DFT results

gas-phase dissociative electron attachment e⁻ + tBuCOOH → (CH3)2CC(O)OH + CH3⁻, parent molecule: pivalic acid | CCSD(T)//ωB97X-D3(BJ) (remark: not checked against measurements) | E<sub>th</sub> (thermochemical, 0 K) 3.33 eV
the gas-phase dissociative electron attachment e⁻ + HfF4(NCMe) → HfF4⁻ + MeCN, NCMe: acetonitrile | PBE0-D3(BJ)//ωB97X-D3(BJ) (remark: not checked against measurements) | E<sub>th</sub> (thermochemical, 0 K) 0.37 eV
the gas-phase dissociative electron attachment e⁻ + Sn(iPr)(NMe2)3 → Sn(iPr)(NMe2)2 + NMe2⁻ | PBE0-D3(BJ)//ωB97X-D3(BJ) (remark: not checked against measurements) | E<sub>th</sub> (thermochemical, 0 K) 1.92 eV
RuCl2 + Cl⁺ + 2e⁻ channel in the electron ionization of gas-phase RuCl3 | CCSD(T)//ωB97X-D3(BJ) (remark: not checked against measurements) | E<sub>th</sub> (thermochemical, 0 K) 15.24 eV
the gas-phase dissociative ionization e⁻ + NiI(NH2) → Ni(NH2)⁺ + I + 2 e⁻ | B2GP-PLYP-D3(BJ)//ωB97X-D3(BJ) (remark: not checked against measurements) | E<sub>th</sub> (thermochemical, 0 K) 10.11 eV
gas-phase electron–MoCl<sub>2</sub>I collision process yielding the MoClI⁺ fragment ion, a neutral Cl atom and 2 free electrons | B2GP-PLYP-D3(BJ)//ωB97X-D3(BJ) (remark: not checked against measurements) | E<sub>th</sub> (thermochemical, 0 K) 12.21 eV
dissociation of an isolated AsClBr molecule into AsCl and Br⁻ upon capture of a free electron | r2SCAN-D4//ωB97X-D3(BJ) (remark: not checked against measurements) | E<sub>th</sub> (thermochemical, 0 K) -0.59 eV
gas-phase dissociative ionization e⁻ + ZnH(OSiMe3) → ZnH⁺ + OSiMe3 + 2 e⁻ | ωB97M-V//ωB97X-D3(BJ) (remark: not checked against measurements) | E<sub>th</sub> (thermochemical, 0 K) 12.39 eV